Simulation summary

Compound	Symmetry	System	Method	Work function [eV]
ZrAl2Si	I4/mmm	(100) surface, 7.7 Å film	MS-PBEl	4.28